{"formula": "Co2CuPt", "sg": "No. 129", "xc": "r2SCAN", "calculated density [g/cm3]": 12.79, "formation energy ΔEcp relative to the most competing phases [meV per atom]": 60, "cohesive energy Ec [eV atom⁻¹]": 4.83, "total density of states (TDOS) at EF [per eV per atom]": 0.61}
{"formula": "AcGaIrSn2", "sg": "No. 129", "xc": "r2SCAN", "calculated density [g/cm3]": 9.97, "formation energy ΔEcp relative to the most competing phases [meV per atom]": 48, "cohesive energy Ec [eV atom⁻¹]": 4.63, "total density of states (TDOS) at EF [per eV per atom]": 0.37}